Calculated properties

When Ga2IrO6(112) surface (P21212) is calculated with r2SCAN meta-GGA (remark: may be polar), the surface energy is 1.09 J/m².
We ran r2SCAN meta-GGA on the (120) surface of Zr4Ru (I4/m) and found that its surface energy is 1.77 J/m².
We ran GGA-PBEsol on MgScV2MoN5(10-16) surface (P63mc) and found that its surface energy is 2.10 J/m².
We ran r2SCAN meta-GGA on the (213) surface of Mn4Rh3Pt (I4/mmm) and found that its surface energy is 2.17 J/m².
When MnFe6In3GaTiO18(031) surface (Pnn2) is calculated with r2SCAN+U (remark: may be polar), the surface energy is 1.16 J/m².
When Ni2GaAs(101) surface (Pmn21) (without spin polarization) is calculated with r2SCAN meta-GGA, the surface energy is 1.19 J/m².
When FeMoF6(010) surface (P2/c) is calculated with r2SCAN+U, the surface energy is 0.71 J/m².
When Ti3MoMn6Al2(01-11) surface (P3m1) is calculated with r2SCAN meta-GGA, the surface energy is 2.20 J/m².
When Be4SiN4(0001) surface (P63mc) is calculated with r2SCAN meta-GGA (remark: may be polar), the surface energy is 2.29 J/m².
When the (210) surface of MnFe8 (I4/mmm) is calculated with r2SCAN meta-GGA, the surface energy is 2.51 J/m².
When the (10-10) surface of Li5Ni4N4 (P-6m2) (no spin) is calculated with r2SCAN meta-GGA, the surface energy is 0.37 J/m².
When Sr2HfS3(21-30) surface (P63/mmc) is calculated with r2SCAN+rVV10, the surface energy is 0.88 J/m².